Calculations on a 5-layer stack of BN in Ab Bc Ab Ba Cb stacking (stacking written from the bottom layer up, anion sites capitalized) with rev-vdW-DF2 with spin-orbit coupling (remark: not checked against measurements) yield a mean electrostatic potential at layer 2's atoms minus layer 1's (from the bottom) of 157.0 mV, a mean electrostatic potential at layer 3's atoms minus layer 2's (from the bottom) of -130.9 mV, a mean electrostatic potential at layer 4's atoms minus layer 3's (from the bottom) of -8.2 mV and a mean electrostatic potential at layer 5's atoms minus layer 4's (from the bottom) of -161.0 mV. With HSE06 on r²SCAN+rVV10 geometries, we obtain for a 4-layer stack of InSe in AbbA BaaB AbbA BaaB stacking (stacking written from the bottom layer up, anion sites capitalized) (remark: not checked against measurements) a mean electrostatic potential at layer 2's atoms minus layer 1's (from the bottom) of 12.6 mV, a mean electrostatic potential at layer 3's atoms minus layer 2's (from the bottom) of 0.0 mV and a mean electrostatic potential at layer 4's atoms minus layer 3's (from the bottom) of -12.6 mV. With LDA, we obtain for a 5-layer stack of WS2 in AbA BcB CbC AcA CbC stacking (stacking written from the bottom layer up, anion sites capitalized) (remark: not checked against measurements) a mean electrostatic potential at layer 2's atoms minus layer 1's (from the bottom) of -66.5 mV, a mean electrostatic potential at layer 3's atoms minus layer 2's (from the bottom) of -0.2 mV, a mean electrostatic potential at layer 4's atoms minus layer 3's (from the bottom) of 77.7 mV and a mean electrostatic potential at layer 5's atoms minus layer 4's (from the bottom) of -90.2 mV. With rev-vdW-DF2, we obtain for multilayer MoS2 (layers: 5, stacking: AbA BaB AcA BaB AbA) (stacking written from the bottom layer up, anion sites capitalized) (remark: not checked against measurements) a mean electrostatic potential at layer 2's atoms minus layer 1's (from the bottom) of 8.9 mV, a mean electrostatic potential at layer 3's atoms minus layer 2's (from the bottom) of -60.0 mV, a mean electrostatic potential at layer 4's atoms minus layer 3's (from the bottom) of 60.0 mV and a mean electrostatic potential at layer 5's atoms minus layer 4's (from the bottom) of -8.9 mV.